DFT results

Ga₄AuAgLa₂ [Amm2]
functional: r2SCAN
mean distance from Ag to its 11 nearest neighbours: 3.057 Å